DFT results

Calculations on substitutional Si on the Se site (site 2 of 2) in NbSe2 in P6_3/mmc (1 of 32 replaced) with DFT-LDA (remark: doubtful: it includes the strain energy of another functional's geometry) yield a substitution energy of 2.60 eV.
With HSE06+D3, we obtain for a freestanding sheet of ordered In0.5Ga0.5Se in Imm2 (1 ML) a mean distance to the nearest neighbour of 2.513 Å, a height between the outermost atoms of 5.256 Å, a lattice constant a of 3.889 Å and a lattice constant b of 6.769 Å.
Calculations on a freestanding sheet of ordered Hf0.8Zr0.2Se2 in C2/m (2-layer-thick film) with r2SCAN+D3(BJ) yield an ionization energy of 5.89 eV.
With HSE06 hybrid DFT, we obtain for the (010) In2Ga3As3Sb2 surface in Cm (t_film = 4.2 Å) a theoretical smallest direct gap of 2.094 eV.
With r2SCAN+SOC, we obtain for the (001) TaRh surface in P2/m (t_film = 4.5 Å) a work function of 4.64 eV.
Calculations on NiPt3Ag2Cu2Al8 in Fmm2 with r2SCAN meta-GGA yield a volume of 14.5 Å³/atom.
Calculations on Hf2ZnC in R-3m with PET-MAD-S 1.6 (machine-learned potential) yield a bulk modulus of 119 GPa.
Calculations on a (100)-oriented film of RuIn3 (ca. 7 Å thick, outermost indium exchanged for gallium) with DFT-LDA yield a work function of 4.18 eV.
With SG4, we obtain for the (110) Pd2AuSn4 surface in C2/m (t_film = 11.2 Å) (remark: doubtful: it includes the strain energy of another functional's geometry) a surface energy of 0.79 J/m2.
Calculations on AgCu2Zn3 in P4/mmm with N12 yield a density of states within about 0.2 eV of the Fermi level of 0.247 states/eV per atom.
With optPBE-vdW, we obtain for a neutral Ti vacancy in Ti3ZnN in P63/mmc (30-atom cell, from the pure elements) (remark: doubtful: it includes the strain energy of another functional's geometry) a formation energy of 2.98 eV.
With r2SCAN meta-GGA, we obtain for the (110) IrIn2 surface in Fm-3m (t_film = 11.2 Å) (remark: doubtful) a density of states within about 0.2 eV of the Fermi level of 0.433 states/eV per atom.